{"formula": "Si on C's site near the interface of nitrided SiO2 on the polar faces of 4H-SiC", "case": "5.8 Å into the 4H-SiC from interface 2, the C face, (000-1), of 4H-SiC against nitrided SiO2, at a site bonded to 4 Si", "xc": "HSE06", "remark": "one site in one model; shallow levels aren't counted", "thermodynamically stable charge state with EF at the 4H-SiC valence band maximum [e]": 1, "lowest-formation-energy charge state at the 4H-SiC conduction band minimum [e]": 0.00}
{"formula": "reaction AlCl* → Al* + Cl* on Al/Cu-terminated θ-CuAl2(101)", "xc": "r2SCAN+rVV10//rev-vdW-DF2", "remark": "this method puts whole depositions too far uphill", "ΔE of reaction with adsorbates at infinite separation [eV]": -0.15}
{"formula": "h-BN", "case": "pair made of C on the B site and a vacancy on the N sublattice, at the measured lattice, charge +1, spin 1/2, about C2v symmetry, nucleus: N with 1 C at 1.32 Å and 2 B at 1.48 to 1.50 Å, 1.32 Å from the atom with the most spin, mean of 2 alike", "xc": "r2SCAN on HSE06 geometries", "¹⁴N NQCC [MHz]": 1.43, "net unpaired spin inside the atomic Voronoi polyhedron [electrons]": 0.016}
{"formula": "(Si, Sn) co-doped monoclinic ZrO2 (P21/c) with 3.12% Si and 3.12% Sn on the cation sites", "case": "fully relaxed, single Zr30SiSnO64 SQS", "xc": "PBEsol", "remark": "not checked against measurements", "pseudocubic lattice parameter, shortest axis [Å]": 5.144, "intermediate pseudocubic lattice parameter [Å]": 5.171, "longest pseudocubic axis [Å]": 5.331}
{"formula": "structurally distorted (100)-oriented cubic TaN with a bare surface", "case": "C atom (bonded to H and 2 C, and to Ta of the surface; C-C 1.52 Å, C-surface Ta 2.27 Å) of intact adsorbed Ru(EtCp)2, θ = 0.65 nm⁻²", "xc": "PBEsol ΔSCF on r2SCAN+rVV10 geometries", "remark": "not checked against measurements; the thin slab distorts; the surface is metastable, as it has a lower form; a lower magnetic state wasn't used; partly dissociated, with a bond stretched by over 18%; the slab is probably too thin, so it may be 0.4 eV off; a bond of the surface opens", "carbon 1s core-electron binding energy plus the adsorbate-free surface's work function, relative to C bonded to H, 2 C and Ru in gas-phase bis(ethylcyclopentadienyl)ruthenium(II) (1.43, 1.43 and 2.18 Å from its heavy neighbours) [eV]": -2.71}
{"formula": "bixbyite In2O3", "sg": "Ia-3, no. 206", "case": "N interstitial, charge +2, spin 1/2, about C1 symmetry, nucleus: In with 5 O at 2.11 to 2.16 Å, 3.28 Å from the atom with the most spin", "xc": "DD-PBE0 on HSE06 geometries", "CQ(¹¹⁵In) [MHz]": 241, "net unpaired spin inside the atomic Voronoi polyhedron [electrons]": 0.005}
{"formula": "Cu monomer at a close-packed step on Au(100)", "xc": "PBEsol", "remark": "the same calculation in r2SCAN+rVV10 missed its lab check on barriers", "upper-terrace surface diffusion activation energy, hop mechanism [eV]": 0.867, "migration barrier along the step bottom, by hopping [eV]": 0.594, "descent saddle-point energy for the hop mechanism, relative to the upper-edge adsorption site [eV]": 1.030, "ES barrier for descent by hopping, E_saddle(step) − E_saddle(terrace) [eV]": 0.151, "step-down diffusion barrier via atomic exchange, relative to the upper-edge site [eV]": 0.523, "EES (exchange), descent saddle relative to terrace saddle [eV]": -0.356}
{"formula": "PtAl2", "sg": "Fm-3m, no. 225", "case": "Co on the Al site, Δμi ≤ 0 and vacancy E_f ≥ 0 as the only bounds on the rich limits, no limits from other compounds", "xc": "r2SCAN", "remark": "not checked against measurements", "dissolution energy of Co from bulk Co (Pt-rich) [eV]": 0.38, "dissolution energy of Co from bulk Co (Al-rich) [eV]": 1.83}
{"formula": "cubic Y2O3", "sg": "Ia-3", "case": "Al on Y's site next to Al on Y's site, charge +1, spin 1/2, on the Y site with 6 O at a mean 2.28 Å and the Y site with 6 O at a mean 2.28 Å, about C1 symmetry, nucleus: Y with 6 O at 2.24 to 2.34 Å, 3.83 Å from the atom with the most spin", "xc": "r2SCAN on HSE06 geometries", "remark": "a lower, rearranged state exists", "net unpaired spin inside the atomic Voronoi polyhedron [electrons]": -0.001}
{"formula": "Cl_O defect in a-In-Ga-Zn-O with a cation ratio of In:Ga:Zn = 1:2:1", "case": "on a fourfold-coordinated O site with Zn (1.93, 1.94, 2.01 Å) and Ga (2.02 Å) neighbors in the pristine host", "xc": "DD-PBE0", "remark": "a learned potential made the glass; not checked against measurements; one site in one model", "Fermi level, counted upwards from the conduction band minimum, at which the ion takes two electrons and parts into a neutral O vacancy and a distant ion (charge +1) [eV]": 0.61}
{"formula": "monoclinic ZrO2", "sg": "P2_1/c, no. 14", "case": "pair made of C on the O site and N on the O site, charge +2, spin 1/2, on the O site with 3 Zr at a mean 2.09 Å and the O site with 3 Zr at a mean 2.09 Å, about C1 symmetry, nucleus: Zr with 5 O at 2.06 to 2.18 Å, 1 N at 2.28 Å and 1 C at 2.29 Å, 2.29 Å from the atom with the most spin", "xc": "DD-PBE0 on HSE06 geometries", "remark": "hardly checked against measurements for such a metal; much of the isotropic part may be the PAW potential's error; the isotropic part is numerically unsure by about 3 MHz; the orbital term is left out, and may be large; the isotropic part lacks core polarization", "a_iso(⁹¹Zr) [MHz]": 30.4}
{"formula": "surface dissociation step HfH(NH2)F* + * → HfH(NH2)* + F* on Hf/N-terminated HfN(100)", "xc": "rev-vdW-DF2", "remark": "this method puts whole depositions too far uphill", "ΔE of reaction with adsorbates at infinite separation [eV]": 0.34}
{"formula": "ordered Hf0.5Zr0.5O2", "sg": "Pc, no. 7", "case": "pair made of Mg on the Hf site and Ti on the Hf site, polar orthorhombic phase, Hf and Zr in alternate (001) planes, charge -1, spin 1/2, about C1 symmetry, nucleus: Zr with 7 O at 2.03 to 2.29 Å, 2.29 Å from the atom with the most spin", "xc": "HSE06", "remark": "this charge is never the stable one", "e²qQ/h (⁹¹Zr) [MHz]": -43.2, "asymmetry parameter of the electric-field-gradient (EFG) tensor": 0.74, "net unpaired spin inside the atomic Voronoi polyhedron [electrons]": -0.010, "local s-channel spin population (PAW-sphere projection) [electrons]": -0.002, "d-orbital spin population in the atom's PAW sphere [electrons]": -0.008}
{"formula": "corundum (Al2O3)", "case": "La on the Al site, N↑ − N↓ equivalent to 2 μB at q = +2 and 1 μB at q = +1", "xc": "HISS", "remark": "such values missed their lab check", "spectral width of the emission at T = 0 K (e⁻ capture, initial q = +2) [eV]": 0.81}
{"formula": "zircon-type ZrSiO4", "case": "pair made of Y on the Zr site and a vacancy on the O sublattice, charge 0, spin 1/2, about Cs symmetry, nucleus: O with 1 Si at 1.61 Å and 2 Zr at 2.23 to 2.25 Å, 1.61 Å from the atom with the most spin", "xc": "DD-PBE0 on HSE06 geometries", "remark": "this charge is never the stable one", "¹⁷O Fermi contact term [MHz]": -54.6, "¹⁷O dipolar hyperfine coupling T (A∥ = a_iso + 2T) [MHz]": -14.1, "nuclear quadrupole coupling constant of ¹⁷O [MHz]": 3.49, "net unpaired spin inside the atomic Voronoi polyhedron [electrons]": 0.088}
{"formula": "ordered AlSb0.75As0.25", "sg": "P-43m, no. 215", "case": "I on the As site, ordered alloy", "xc": "r2SCAN+rVV10", "number of unpaired spins in charge state +2": 0.0, "number of unpaired spins in charge state +1": 1, "number of unpaired spins in charge state 0": 0.0, "I local moment for q = +1 (PAW sphere) [μB]": 0.00}
{"formula": "the aqueous conversion of [Pb(C3H4N2)2(H2O)2]²⁺ (distorted seesaw, singlet, ligand bound by 2 ring N, protonated at ring N ×2) to [Pb(C3H4N2)2(H2O)3]²⁺ (square pyramidal, singlet, ligand bound by 2 ring N, protonated at ring N ×2)", "case": "balanced by liquid water; ligand, in any protonation state: imidazole", "xc": "LC-ωPBE-D3(BJ)/SMD//B3LYP-D4 with no outer waters", "remark": "not checked against measurements", "ΔG⦵ at 25 °C [kJ mol⁻¹]": 8.0}
{"formula": "CH3CH(CH3)OH(ad) → CH3CH(CH2)OH(ad) + H(ad) on Cp/Rh(111) (Cp precoverage 1.9 × 10¹⁴ cm⁻²)", "case": "surface cell area 1.57 nm²", "xc": "r2SCAN+rVV10//rev-vdW-DF2", "remark": "the same calculation in rev-vdW-DF2 missed its lab check on clean surfaces' barriers; the slab's lower magnetic state isn't used", "activation energy from the adsorbed reactant [eV]": 0.64}
{"formula": "monoclinic HfO2", "sg": "P21/c", "case": "Y on Hf's site next to Y on Hf's site, charge -1, spin 1/2, about C1 symmetry, nucleus: O with 1 Hf at 2.09 Å and 2 Y at 2.26 to 2.33 Å, with the most spin", "xc": "HSE06", "remark": "a lower, rearranged state exists", "PAW-sphere p spin population of the atom [electrons]": 0.656}
{"formula": "GeO2 on (001) germanium", "case": "O vacancy (charge 0; 0.9 Å into the Ge from the interface; nearest its centre are Ge at 1.4 Å, Ge at 1.6 Å and O at 2.2 Å) in a stack", "xc": "PBEsol on HSE06 geometries", "remark": "atoms' shifts narrowly missed their lab check; one small model of the interface", "defect-induced ΔEB(Ge 2p) (initial state, averaged over 2 atoms 3.5 Å from the defect center) [eV]": 0.00, "defect-induced O 1s core-level binding-energy shift without final-state effects, for an individual atom 3.5 Å from the defect centre [eV]": 0.07, "defect-induced O 1s core-level binding-energy shift without final-state effects, for an individual atom 3.7 Å from the defect centre [eV]": 0.10, "defect-induced O 1s core-level binding-energy shift without final-state effects, for an individual atom 3.8 Å from the defect centre [eV]": 0.06, "defect-induced Ge 2p core-level binding-energy shift without final-state effects, for an individual atom 3.9 Å from the defect centre [eV]": -0.04, "defect-induced Ge 2p core-level binding-energy shift without final-state effects, for an individual atom 4.0 Å from the defect centre [eV]": -0.06}
{"formula": "Sn monomer on monolayer MoTe2", "case": "adsorbed without reacting with the surface", "xc": "rev-vdW-DF2", "remark": "the same calculation in r2SCAN+rVV10 missed its lab check; the program warned about an electronic state", "energy released on adsorbing a free atom from vacuum (positive if exothermic) [eV]": 1.18}
{"formula": "B/P co-doped amorphous silica (3 B and 2 P per 14 Si, Si28B6P4O75 supercell)", "case": "reaction P-O + CH3OH → P-OCH3 + H-O of one molecule with one P-O bond, 1.56 Å P–O bond, the one site taken for a low TS, attacked P neighbours 4 O, leaving O neighbours 1 P and 1 Si, 147° to the bond, IS with the molecule adjacent", "xc": "r2SCAN+rVV10", "remark": "the glass is a bond-switching model", "net charge on the attacked P by Bader partitioning [e]": 3.77, "Bader charge of the leaving oxygen [e]": -1.61, "Bader charge on the O atom of the molecule [e]": -1.17, "Bader charge of the transferred hydrogen [e]": 0.61}
{"formula": "Ge(111), with one F on each top Ge atom", "case": "etch step (*Ge)GeF3 + HCl(g) → *GeH + GeClF3(g) (HCl breaking the last Ge-Ge back bond; once the site has reacted with 2 F2), 1.25 nm² cell", "xc": "HSE06-D3(BJ)//r2SCAN+rVV10", "remark": "r2SCAN+rVV10 missed its lab check on barriers; an adsorbed atom starts beneath the surface; other bonds change too", "activation energy Ea, referenced to the adsorbed state [eV]": 2.27, "relative energy of the transition state, with the separated reactants as zero [eV]": 2.06, "reverse activation energy from the adsorbed products [eV]": 1.70, "effective barrier including desorption, defined as the largest rise from any state to a later state [eV]": 2.27}
{"formula": "shorted capacitor of tetragonal (P4mm) PbTiO3 (001) on SrO-ended SrRuO3(001) and under SrO-ended SrVO3(001)", "case": "17 cation planes thick, ending in TiO2, cubic perovskite SrRuO3 and cubic perovskite SrVO3 strained to fit the film, abrupt single-domain model, polarized away from the top interface, reached by spontaneous reversal from the opposite polarity", "xc": "LDA on r2SCAN+rVV10 geometries", "remark": "not checked against measurements; carriers spilled into the film in r2SCAN+rVV10, so barriers and fields reflect a pinned band edge, not the interface", "internal electric field along the film normal (positive along the polarization) [MV/cm]": -3.2}